Calculated properties

rev-vdW-DF2 gives the reaction cyclo[CCHCHCHCH]* → CHCHCHCHC* on Si-terminated ZrSi2(021) (axes c < a < b) a breaking C–C bond length in the transition state of 2.09 Å, a magnitude of the imaginary vibrational wavenumber at the saddle point, slab kept rigid of 308 cm⁻¹, a q_Bader(ads) at the TS of -1.77 e and a ΔZPE‡ (forward) of -0.14 eV. rev-vdW-DF2 gives the reaction cyclo[C(CHC)CCHCHCCH(O)]* → CCHCHCC(CHC)CHO* on Ru(10-15) a breaking C–C bond length in the transition state of 1.97 Å, a magnitude of the imaginary vibrational wavenumber at the saddle point, slab kept rigid of 500 cm⁻¹, a q_Bader(ads) at the TS of -1.76 e and a ΔZPE‡ (forward) of -0.09 eV.